Calculated properties

According to PET-OMAD-S (machine-learned potential), the (100) surface of SrPd2As2 (space group P4/nmm) (6.7 Å film) has a surface energy of 0.8 J/m². According to MACE-MPA-0+D3(BJ) (machine-learned potential), a (100)-oriented surface of BaZrO3 (space group I4/mcm, No. 140) (9.0-Å-thick slab) has a surface energy of 1.4 J/m². According to DFT (LDA), the (10-10) surface of ZrMo2N3 (space group P6322) (13.0 Å film) has a surface energy of 2.6 J/m². At the r2SCAN+D4 level, the (110) surface of chalcopyrite AgGaS2 (space group I-42d) (6.0 Å film) shows a surface energy of 0.6 J/m². At the DFT-PBE level, a (100)-oriented surface of LaPd2As2 (space group I4/mmm, No. 139) (8.5-Å-thick slab) (remark: doubtful: it includes the strain energy of another functional's geometry) shows a surface energy of 1.0 J/m². At the DFT-PBE level, a (0001)-oriented surface of C40 TaSi2 (6.6-Å-thick slab) (remark: doubtful: it includes the strain energy of another functional's geometry) shows a surface energy of 2.3 J/m². At the DFT-PBE level, the (100) surface of InGa2As3 (space group I-4m2) (10.4 Å film) shows a surface energy of 0.5 J/m². At the DFT-r2SCAN level, a (001)-oriented surface of PtGe2 (space group Pnnm, No. 58) (4.4-Å-thick slab) shows a surface energy of 1.1 J/m².